Ir6BeZnGa4(111) surface [P4mm] by DFT-PBEsol => surface formation energy 2.06 J m-2